DFT results

With r²SCAN+rVV10, we obtain for the band of the Si-O stretch of OH bonded to Si (mixed with the motion of the slab's own bonds; one mode per cell) at the reacting site before the step O-HfCl3* + H2 → O-HfHCl2* + HCl (earlier: HfCl4 binds at O-H and loses Cl as HCl) on low-cristobalite SiO2(101) (single-silanol coverage: 4.9 nm⁻²) (1.6 nm² cell) (remark: such values missed their lab check in r2SCAN+rVV10) a harmonic wavenumber of 929 cm-1 and a harmonic wavenumber with D in place of H of 909 cm-1.
With ωB97M-V//ωB97X-D3(BJ), we obtain for the post-reaction complex for the gas-phase ligand metathesis Mo(CH2CHCH2)4 + BH3 → MoH(CH2CHCH2)3 + BH2CH2CHCH2 (singlet) (remark: not checked against measurements) an enthalpy at 298 K relative to the separated reactants of -120.8 kJ/mol.
Calculations on an O atom (bonded to 1 In, 1 Ga and 1 Zn; 3.94 Å from the defect) at an O vacancy (charge +2; the missing O was bonded to 4 Zn; nearest metals Zn at 2.3 Å, Zn at 2.4 Å, Zn at 2.4 Å, Zn at 3.3 Å and Zn at 3.4 Å) in glassy InGaZnO4 with HSE06 on r²SCAN geometries (remark: such values missed their lab check; a learned potential made the glass) yield a quadrupole coupling C_Q of ¹⁷O of 4.94 MHz.
Calculations on the reaction TiCpCl3* → TiCpCl2* + Cl* on Si-terminated C49-TiSi2(021) (axes a < c < b) with harmonic transition-state theory on rev-vdW-DF2 (remark: this method missed its lab check on barriers; an adsorbed state has a lower form, perhaps behind a barrier; DFT didn't follow the whole path) yield a log10 of the forward rate constant in s⁻¹ (200 °C) of 10.8, a log10 of the forward rate constant in s⁻¹ (300 °C) of 11.1 and a log10 of the forward rate constant in s⁻¹ (400 °C) of 11.2.
Calculations on the water-solvated [Sb(C10H13N2O8)] complex (octahedral, singlet, ligand bound by 2 amine N and 4 carboxyl O, protonated at carboxyl O; ligand, in any protonation state: ethylenediaminetetraacetate) with ωB97M-V/SMD//B3LYP-D4 with 12 explicit outer waters yield a total intrinsic atomic orbital charge on the outer waters of -0.17 e.
Calculations on the band of the antisymmetric Mo-O stretch of O bonded to Hf and Mo (the higher in wavenumber of 2 such; 2 modes per cell) at the reacting site after the step O-H* + O-MoO2Cl* → (O)2MoO2* + HCl (earlier: MoO2Cl2 binds at O-H and loses Cl as HCl) on hydroxylated m-HfO2(-111) with 2.3 terminal and 2.3 bridging OH groups per nm² (1.3 nm² cell) with GGA-PBEsol (remark: not checked against measurements; other bonds also changed, which the equation doesn't show; the product may have lower forms) yield an infrared intensity (per cell, field normal to the surface) of 5.0 km/mol.
With B2GP-PLYP-D3(BJ)//ωB97X-D3(BJ), we obtain for the gas-phase dissociative ionization e⁻ + S(NHMe)(NEtMe) → S(NHMe) + NEtMe⁺ (rearranged) + 2 e⁻ (remark: not checked against measurements) a thermochemical threshold energy at 0 K of 7.22 eV.
Calculations on the point defect Re_Si in β-silicon nitride [P6_3/m] (charge 0, spin 1/2, about Cs symmetry, nucleus: Si with 4 N at 1.72 to 1.74 Å, 3.31 Å from the atom with the most spin, mean of 2 alike) with r²SCAN on HSE06 geometries (remark: the isotropic part lacks core polarization) yield an isotropic ²⁹Si hyperfine coupling a of -32.1 MHz and an axial ²⁹Si hyperfine coupling b (A∥ = a + 2b) of -1.92 MHz.
With rev-vdW-DF2, we obtain for an ordered monolayer of the phosphonic acid C18H39O3P (R-PO(OH)2 → RPO3H* + H*, R = octadecyl, H* on a surface anion) on bare GaN(10-10) (remark: this kind of calculation missed its lab check; at one density or more, protons moved, so the layer isn't quite the equation's product) a packing density with the lowest energy per molecule (out of 2.43, 3.04 and 4.06) of 3.04 molecules/nm².
Calculations on the aqueous conversion of [Ni(CH2N5)2(OH)(H2O)3]⁻ (octahedral, triplet, ligand bound by 2 ring N) to [Ni(CH2N5)2(OH)(H2O)2]⁻ (square pyramidal, triplet, ligand bound by 2 ring N) (balanced by liquid water; ligand, in any protonation state: 5-aminotetrazolate) with PBE0-D3(BJ)/SMD//B3LYP-D4 with no outer waters (remark: not checked against measurements; a species may have a lower form) yield a standard Gibbs energy change at 25 °C of -1.6 kJ/mol.
Calculations on the point defect Cr_Al in aluminum arsenide (net spin 3 μB at charge 0 and 4 μB at charge -1) with r²SCAN (remark: such barriers missed their lab check, and real ones can be far lower) yield a Marcus capture barrier (electron capture at charge 0) of 0.49 eV and a Marcus capture barrier (hole capture at charge -1) of 1.11 eV.
With LDA on r²SCAN+rVV10 geometries, we obtain for a freestanding (001)-oriented monoclinic HfO2 (P21/c) thin film with a thickness of 6 cation layers (2×1 cell, bare, doped with 2 In for Hf and 1 O vacancy per 53 Å² cell, dopants in the second cation layer) (remark: not checked against measurements) a solution energy (taking up bixbyite In2O3 and giving off monoclinic HfO2) of 0.897 eV per In and a change on doping in the vacuum-level step (face near the dopants minus far face) of 0.34 eV.
With GGA-PBEsol, we obtain for randomly placed Pd atoms on Rh sites in Rh [Fm-3m] (5.8 per 100 lattice sites) a density of states at the Fermi level of 1.3 states/(eV atom).
Calculations on B2H6 on the unpassivated (10-10) face of wurtzite ZnO (coverage 0.75 per nm², reacted: 1 of its B on 1 O, 1 of its H on 1 Zn, 1 of its B on 1 Zn, rearranged, and in the adsorbate 1 B-H bond opened) with ωB97M-V//r²SCAN+rVV10 (remark: not checked against measurements; other products may be lower) yield a reactive adsorption energy from the gas (negative if exothermic) of -1.80 eV.
With GGA-PBEsol, we obtain for the step along the [-12-10] direction, of the type produced by an offcut toward (0001), on the (10-11)-oriented surface of cobalt [P6_3/mmc] (unreconstructed, terrace ending in a close pair of planes, one layer high, from the vicinal (30-34) surface with terraces 14.5 Å wide, second lowest-energy edge termination in PBEsol, whose least coordinated atom is Co with 7 neighbours) (remark: the same calculation in r2SCAN+rVV10 missed its lab check; depends on the convention for the terraces' area, here their perpendicular projection) a step formation energy per period of 288 meV and a step formation energy per length of 117.6 meV/Å.
Calculations on a Zn atom (bonded to 3 O at 1.89 to 1.97 Å and 1 F at 2.14 Å; bonded to the added F; 4.2 Å into the amorphous InGaZnO4 from the interface) at an O vacancy with added F (charge +1; 3.5 Å into the amorphous InGaZnO4 from the interface) in a stack of a-SiO2/a-InGaZnO4 stack (model 2) with r²SCAN ΔSCF on HSE06 geometries (remark: atoms' shifts narrowly missed their lab check; one small model of the interface) yield a core-level Zn 2p binding-energy shift (relative to the mean line inside the amorphous InGaZnO4 without the defect) of 0.90 eV.
With harmonic transition-state theory on r²SCAN+rVV10//rev-vdW-DF2, we obtain for the reaction Ru(dmbd)(CO)3* → Ru(CH3C(CH2)C(CH2)CH2)(CO)3* + H* on Ru(10-15) precovered with 11.8 H per nm² (1.69 nm² cell, dmbd: 2,3-dimethylbutadiene) (remark: the same calculation in rev-vdW-DF2 missed its lab check on clean surfaces' barriers; may be too fast, as any rise to the separated fragments isn't counted) a log10 of the reaction probability per collision from the gas (300 °C, if the layer doesn't block it) of 0.0.
With DD-PBE0 + transition-state theory with r²SCAN prefactors, we obtain for a-In-Ga-Zn-O (In:Ga:Zn = 2:1:1) containing an O_i defect (mean over sites) (remark: a learned potential made the glass; not checked against measurements; it may sooner change its charge at most sites; a lower hop is often missed) a log10 of the lowest-barrier hop's rate per second (charge -2, the spare oxide ion moves on, at 100 °C) of 0.6 and a log10 of the lowest-barrier hop's rate per second (charge -2, the spare oxide ion moves on, at 250 °C) of 4.2.
Calculations on HMe-amd adsorbed on Al-terminated Ni2Al3(10-11) (HMe-amd: N,N'-dimethylacetamidine) with rev-vdW-DF2 (remark: this method missed its lab check) yield an adsorption energy (negative if bound) of -2.61 eV and a formation energy (against CH4(g), NH3(g) and H2(g)) of 1.94 eV.
With r²SCAN-D4/SMD//B3LYP-D4 with no outer waters, we obtain for the aqueous conversion of [WO2(C7H4O3)(OH)2]²⁻ (distorted octahedral, singlet, ligand bound by 1 carboxyl O and 1 phenolic O) to [WO2(C7H5O3)(OH)3]²⁻ (octahedral, singlet, ligand bound by 1 carboxyl O, protonated at phenolic O) (balanced by liquid water; ligand, in any protonation state: salicylate) (remark: not checked against measurements) a standard Gibbs energy change at 25 °C of 21.5 kJ/mol.
Calculations on an O atom (bonded to 2 In and 2 Zn; 3.26 Å from the defect) at an O vacancy (charge 0; the missing O was bonded to 1 In and 2 Zn; nearest metals In at 1.3 Å, Zn at 1.7 Å, Zn at 2.7 Å, Zn at 2.8 Å and Zn at 3.2 Å) in a-InGaZnO (In:Ga:Zn = 5:1:6) with r²SCAN (remark: such values missed their lab check; a learned potential made the glass; includes a lasting rearrangement of the glass) yield a quadrupole coupling C_Q of ¹⁷O of -3.44 MHz and a field-gradient asymmetry η of 0.39.
With HSE, we obtain for O_i-P_Ge in zinc-blende SiGe [F-43m] (an ordered alloy, charge 0, spin 1/2, about Cs symmetry, nucleus: Si with 1 P at 2.32 Å and 3 Ge at 2.37 to 2.41 Å, 2.32 Å from the atom with the most spin, mean of 2 alike) (remark: this charge is never the stable one; probably depends on the cell's size; sensitive to the k-mesh; the isotropic part lacks core polarization) an isotropic ²⁹Si hyperfine coupling a of -66.6 MHz and an axial ²⁹Si hyperfine coupling b (A∥ = a + 2b) of -5.67 MHz.
Calculations on the point defect Mo_In in indium(III) phosphide (in its lowest form at each charge) with DD-r²SCAN yield an isotropic principal value of the elastic dipole (positive if it expands the crystal) (charge +1, Fermi level at the valence band top) of -3.1 eV.
Calculations on Y_Al-Ge_Al in aluminum nitride (charge 0, spin 1/2, about C1 symmetry, nucleus: N with 3 Al at 1.87 to 1.92 Å and 1 Ge at 1.95 Å, 1.95 Å from the atom with the most spin) with HSE (remark: this charge is never the stable one) yield a principal ¹⁴N hyperfine value (smallest in size) of 57.2 MHz, a principal ¹⁴N hyperfine value (middle in size) of 57.3 MHz, a principal ¹⁴N hyperfine value (largest in size) of 74.0 MHz and a core-polarization part of the isotropic ¹⁴N hyperfine coupling of -4.56 MHz.